Simulation summary

When Ag₃Ca₂Mg (space group P6₃/mmc) is calculated with r2SCAN, the states at the Fermi level is 0.59 per eV per atom.
When MoPtRh₂ (space group Amm2) is calculated with r2SCAN, the states at the Fermi level is 0.87 per eV per atom.
When Hf2ZrCu (space group P4/mmm) is calculated with r2SCAN, the states at the Fermi level is 0.67 per eV per atom.
When AlBaMgZn₂ (space group I-4m2) is calculated with r2SCAN, the states at the Fermi level is 0.44 per eV per atom.